Computed values

[DFT (r2SCAN)] Ca3Co4As4 (I-43m): average volume per atom = 17 A^3/atom